First-principles data

r2SCAN+rVV10 run on tetragonal Cu₂GaAlS₄(100) (I4̄, No. 82) finished: surface energy γ = 1.16 J m⁻²
r2SCAN+rVV10 run on tetragonal BaGa₄(100) (I4/mmm, No. 139) finished: surface energy γ = 0.92 J m⁻²
DFT (r2SCAN) run on monoclinic YZr₄N₄(312̄) (C2/m, No. 12) finished: surface energy γ = 1.49 J m⁻²
r2SCAN+rVV10 run on MnGa15Bi8P8 (C2), (011) surface finished: surface energy γ = 0.70 J m⁻²
r2SCAN+rVV10 run on fluorite-type cobalt disilicide(331), no spin finished: surface energy γ = 2.13 J m⁻²
DFT (r2SCAN) run on Pd5GaAl2 (I4/mmm), (001) surface finished: surface energy γ = 1.26 J m⁻²
DFT (r2SCAN) run on Nb5Ru (Cmmm), (041) surface finished: surface energy γ = 2.66 J m⁻²
DFT (r2SCAN) run on PaPt3 (P63/mmc), (10-12) surface finished: surface energy γ = 1.69 J m⁻²